Formula	Symmetry	System	Method	Remark	Result
hexagonal Y<sub>2</sub>O<sub>3</sub>	P-3m1	hydrogen-for-oxygen substitution (6-fold site), H doping level: 5.56%	DFT (r2SCAN)	doubtful	net spin moment of the cell 0.000 μB; largest spin moment on one atom 0.000 μB
V<sub>2</sub>CuGa	P2<sub>1</sub>/m	-	DFT (r2SCAN)	-	density of states within about 0.2 eV of the Fermi level 0.549 states/eV per atom
ferropseudobrookite (FeTi<sub>2</sub>O<sub>5</sub>)	-	-	PBEsol0	-	theoretical gap between filled and empty levels 2.403 eV; largest spin moment on one atom 3.529 μB
zircon-type TmCrO<sub>4</sub>	-	-	r2SCAN+SOC	-	magnetic moment 0.5 μB/atom
Au<sub>7</sub>AgIn<sub>2</sub>Sn<sub>2</sub>	C2/m	bismuth-for-tin substitution, site fraction 1/4	hybrid DFT (HSE06)	doubtful	density of states within about 0.4 eV of the Fermi level 0.288 states/eV per atom
Sc<sub>3</sub>ZrGe<sub>2</sub>C<sub>2</sub>	P3m1	-	DFT (r2SCAN)	-	lattice constant a 3.332 Å; lattice constant c 13.82 Å
Al<sub>3</sub>GaTeSeS<sub>2</sub>	Cm	-	r2SCAN+D3(BJ)	doubtful	electron effective mass 0.48 m_e
Ba<sub>2</sub>CaIn<sub>2</sub>Sb<sub>4</sub>(010)	C2/m	film 10.2 angstroms in thickness	N12	doubtful	density of states within about 0.2 eV of the Fermi level 0.386 states/eV per atom
YSc<sub>2</sub>InN<sub>4</sub>	P2/m	-	DFT (r2SCAN)	-	formation energy -1.6 eV/atom
SrAg<sub>2</sub>Si<sub>2</sub>	I4/mmm	neutral vacant strontium site, 25-atom simulation cell	DFT (r2SCAN)	-	mean outward shift of the defect site's first shell of neighbours -0.025 Å; largest shift of a host atom 0.045 Å
Zr<sub>3</sub>CoBi(001)	P2<sub>1</sub>/m	film 13.9 angstroms in thickness	DFT (r2SCAN)	-	mean distance to the nearest neighbour 2.592 Å; distance between the film's outermost nuclei 12.54 Å; shortest distance between two atoms 2.276 Å
NbW<sub>2</sub>Rh<sub>3</sub>Al<sub>6</sub>	Cmmm	-	DFT (r2SCAN)	-	density of states within about 0.4 eV of the Fermi level 0.462 states/eV per atom; shear modulus (Hill average) 77.14 GPa; Young's modulus (Hill average) 203.8 GPa; energy of mixing from NbRhAl2 and WRhAl2 in the P4/mmm structure -6.445 meV/atom; Poisson's ratio (Hill average) 0.321; longitudinal speed of sound in a polycrystal 5.738 km/s
La<sub>2</sub>Pd<sub>4</sub>Zn<sub>3</sub>In	P-4m2	neutral lanthanum-on-palladium antisite defect (site 1 of 3), 30-atom simulation cell	DFT (PBEsol)	-	density of states within about 0.4 eV of the Fermi level 0.623 states/eV per atom
V2MnSn3Si3	C2	-	BEEF-vdW	doubtful: it includes the strain energy of another functional's geometry	formation energy 0.1 eV/atom
TiVO<sub>3</sub>(010)	P2<sub>1</sub>/m	film 10.1 angstroms in thickness	PBEsol+DMFT	-	largest lasting moment of a d shell in the paramagnet 2.660 μB; largest instantaneous moment of a d shell 2.830 μB
PdNi<sub>4</sub>Cu<sub>4</sub>(110)	I4/mmm	film 10.7 angstroms in thickness	MS-B86bl	-	density of states within about 0.2 eV of the Fermi level 0.735 states/eV per atom; spin polarisation near the Fermi level -46.32 %; largest spin moment on one atom 0.898 μB